{"compound": "anatase TiO2 with 1 Be for Ti and 1 O vacancy in 16 formula units", "system": "lowest arrangement found, stress-free, space group P1, the ideal anatase cell's axes a ≤ b", "method": "r2SCAN+rVV10", "remark": "this method missed its lab check; the cell is polar, so this may be a frozen ferroelectric's response", "fraction of the b-axis ionic permittivity due to the soft mode": 0.38}
{"compound": "perovskite SrTiO3", "system": "(111) film clamped to the lattice of BaSnO3, space group Cc, pseudocubic axes a ≤ b ≤ c", "method": "PBEsol", "remark": "the same calculation in r2SCAN+rVV10 missed its lab check; the cell is polar, so this may be a frozen ferroelectric's response; r2SCAN+rVV10 missed a lab check of how strain shifts anatase's soft mode; omits the quantum motion that keeps real SrTiO3 non-polar", "fraction of the b-axis ionic permittivity due to the soft mode": 0.22, "relative contribution of the soft mode to the lattice dielectric constant along c": 0.22}